First-principles data

compound; space group; case; functional; result
W4Se7Te; P3m1; +3% biaxial strain in the (0001) plane; SevenNet-0+D3(BJ) (machine-learned potential); "energy relative to the unstrained cell 23.47 meV/atom; mean in-plane stress, positive in tension 5.869 GPa"
Fe5Pt3Ni4; Pm; +2.4% biaxial strain in the (001) plane, other dimensions held; EAM (force field); "energy relative to the unstrained cell 16.06 meV/atom; mean in-plane stress, positive in tension 8.574 GPa"
monoclinic Ag3CuNi2Sn2; Pm, No. 6; [001] axis strained uniaxially by +2%; DFT (r2SCAN); "energy relative to the unstrained cell 1.690 meV/atom; uniaxial stress, positive in tension 1.706 GPa"
SiGe; P63mc; -4.5% biaxial strain in the (0001) plane; PET-OMat-S (machine-learned potential); "energy relative to the unstrained cell 53.32 meV/atom; mean in-plane stress, positive in tension -9.205 GPa"
rhombohedral NaNbN2; R-3m, No. 166; (0001) in-plane biaxial strain of +2%; DFT (PBEsol); "energy relative to the unstrained cell 13.17 meV/atom; mean in-plane stress, positive in tension 8.870 GPa"
trigonal ordered Si0.5Ge0.25Sn0.25; P3m1, No. 156; +2.25% axial strain along [11-20] at fixed cross-section; DFT (LDA); "energy relative to the unstrained cell 4.959 meV/atom; uniaxial stress, positive in tension 2.920 GPa"
stannite Ag2ZnSnS4; -; (110) in-plane biaxial strain of +1.5%; optB88-vdW; "energy relative to the unstrained cell 3.180 meV/atom; mean in-plane stress, positive in tension 1.404 GPa"
trigonal ordered Ge0.75Si0.25; P3m1, No. 156; strained +4.5% in shear between [0001] and [11-20]; Tersoff (force field); "energy relative to the unstrained cell 7.209 meV/atom; shear stress 2.321 GPa"